gas-phase dissociative electron attachment e⁻ + Co(tmeda) → Co⁻ + tmeda, tmeda: tetramethylethylenediamine | r2SCAN-D4//ωB97X-D3(BJ) (remark: not checked against measurements; a ground state's spin is unsure) | thermochemical threshold at 0 K: 0.27 eV
SiF₄/m-HfO₂(-111), hydroxylated (terminal OH: 2.3 nm⁻², bridging OH: 2.3 nm⁻², H₂O: 2.3 nm⁻²), coverage 0.76 per nm², intact | r2SCAN+rVV10 (remark: a bond of the surface opens) | adsorption-induced deformation energy of the surface: 1.65 eV | energy cost of distorting the adsorbate from its free geometry to its adsorbed geometry: 3.86 eV | interaction energy between the deformed adsorbate and the deformed surface: -7.53 eV | nonlocal vdW term of the adsorption energy: -0.39 eV | zero-point vibrational energy difference upon adsorption: 0.03 eV | maximum harmonic frequency of the adsorbate: 839 1/cm
amorphous Ta₂O₅ with 4.7 OH/nm², reaction O-H* + MoO2Cl2 → O-MoO2Cl* + HCl at a full inhibitor layer of acetic acid (bound by AcOH + OH* → C2H3O2* + H2O; 3.9 per nm²), less one molecule per cell,, 1.27 nm² cell | r2SCAN+rVV10 (remark: not checked against measurements; from a constrained structure, not a true saddle; one patch of a glass that a learned potential made; the slab has a lower form) | transition-state energy relative to the separated reactants: -0.53 eV | activation barrier relative to the adsorbed state: 1.29 eV | change in transition-state energy due to the inhibitor (inhibited − uninhibited, most favorable site on each): 0.72 eV
bare W(110), Si2Cl6 adsorbed, 1.13 nm² cell | transition-state theory on optB88-vdW//r2SCAN+rVV10 (remark: not checked against measurements; a lower, reacted state exists) | Arrhenius parameter Ea of molecular desorption at 250 °C: 0.58 eV | decadic logarithm of the molecular desorption rate constant in s⁻¹ at 150 °C: 10.1 | decadic logarithm of the molecular desorption rate constant in s⁻¹ at 250 °C: 11.4 | decadic logarithm of the molecular desorption rate constant in s⁻¹ at 350 °C: 12.3 | decadic logarithm of the molecular desorption rate constant in s⁻¹ at 450 °C: 12.9
bare Ru(0001), full inhibitor layer of pinacolborane (bound by HBpin → BC6H12O2* + ½ H2), 1.57 nm² cell, 2.5 molecules per nm² | r2SCAN+rVV10 | largest opening diameter after removal of the most weakly bound molecule: 5.3 angstrom | fractional surface coverage by the molecules' van der Waals spheres: 0.92 | diameter of the largest opening between the molecules: 1.2 angstrom | mean height of the topmost atoms of the molecules above the surface: 5.7 angstrom
Si(111):H, one H on each top Si atom, after substituting F for 5.2 H per nm², 1.15 nm² cell | r2SCAN+rVV10 (remark: from a provisional projection) | ⟨ICOHP⟩ of intact Si–Si back bonds, before modification, surface Si sites taking up 1 added F: -5.55 eV | mean ICOHP of the intact Si–Si back bonds after modification, for surface Si bonded to 1 added F: -5.69 eV
tetragonal O₃PbTi (No. 99), Co substitutional on Ti | r2SCAN with HSE06 band edges (remark: such peaks were too low in GaN; this method missed its lab check on levels) | peak emission energy Eem for hole capture at charge -2 (if radiative): 0.80 eV
the gas-phase dissociative ionization e⁻ + TiF(OH)3 → Ti(OH)3 + F⁺ + 2 e⁻ | CCSD(T)//ωB97X-D3(BJ) (remark: not checked against measurements) | thermochemical threshold at 0 K: 23.17 eV
dried amorphous SiO2, with strained, exposed Si and 1.4 free OH per nm², F atom (in ClF; bonded to Cl) of reacted ClF3 (split into ClFO (with O from the slab, with no bond to the surface) and 2 × F (on Si)), coverage 0.69 per nm² | r2SCAN on r2SCAN+rVV10 geometries (remark: one small patch, and a learned potential made the glass; the surface is metastable, as it has a lower form; other products may be lower; less sure, as electrons probably drifted into a level that the hole pulls down) | Bader charge of F with the core hole (hole charge included): 0.12 e | adsorbate Bader electron gain in the core-hole state (overstates charge transfer): 0.36
zinc-blende BP (No. 216), Sb substitutional on B, charge +1, 1 unpaired electron | PBEsol (remark: from a small supercell, whose images affect the defect strongly) | distance between Sb and its 4 nearest P neighbours: 2.37 angstrom | Sb–P stretching force constant for the 4 nearest P neighbors: 13.8 eV/Å²
the gas-phase reaction AgCl(CO) → AgCl + CO | a collision-limit estimate on PBE0-D3(BJ) (remark: not checked against measurements) | log₁₀ of the upper-bound high-pressure-limit rate coefficient in s⁻¹ at 200 °C: 4.8 | log₁₀ of the upper-bound high-pressure-limit rate coefficient in s⁻¹ at 300 °C: 7.0 | log₁₀ of the upper-bound high-pressure-limit rate coefficient in s⁻¹ at 400 °C: 8.6
bare TiN(100), reaction Ru(tmm)(CO)3 → Ru(tmm)(CO)2* + CO* (Ru(tmm)(CO)3 = tricarbonyl(trimethylenemethane)ruthenium) at a full inhibitor layer of pivalic acid (bound by tBuCOOH → C5H9O2* + ½ H2; 3.9 per nm²), 1.78 nm² cell, gas at 10 Pa | transition-state theory on r2SCAN+rVV10 (remark: not checked against measurements; from a constrained structure, not a true saddle; the reference layer relaxed to a lower form; with estimated vibrations) | log10 of the reaction probability per surface collision at 250 °C: -59.1
the second transition state in the aqueous cleavage of the Si-C bond of Si(OH)3-CH2Si(OH)3 (a cluster model of SiC or SiCO) by OH⁻, 3 further explicit waters, etchant at 1 mol/L, associative path; at this point: Si-C breaks and H transfer | ωB97M-V/SMD//B3LYP-D4 | Wiberg bond order between the central Si and the leaving C: 0.18 | central Si atomic charge (IAO): 1.88 e | leaving-carbon IAO charge: -1.29 e
AlN (No. 186), Cd_Al at the (11-20) prismatic stacking fault, with a shift of 1/2[1-101], charge -1 | r2SCAN | net atomic charge of Cd from Bader analysis, site nearest the fault plane: 0.96 e | nearest-neighbour distance of Cd at the site closest to the fault plane: 2.106 angstrom | Bader charge of Cd far from the fault: 0.97 e | shortest interatomic distance to Cd at a site far from the fault: 2.166 angstrom
clean Cu(111), RuO4 adsorbed on a full inhibitor layer of (dimethylamino)dimethyl(octyl)silane (bound by SiMe2(nOct)(NMe2) → SiC12H28N* + ½ H2; 1.3 per nm²), less one molecule per cell,, 1.48 nm² cell | optB88-vdW//r2SCAN+rVV10 (remark: not checked against measurements) | molecular adsorption energy (negative if bound): -3.06 eV
polar orthorhombic (Pca21) Hf₀.₅Zr₀.₅O₂ with Ce on 9.38% of the cation sites, stress-free, one quasi-random Zr15Hf14Ce3O64 cell | r2SCAN+rVV10 | mean Bader charge on Ce atoms: 2.41 e | mean Bader charge on Hf atoms: 2.73 e | mean Bader charge on Zr atoms: 2.69 e | mean Bader charge on O atoms: -1.34 e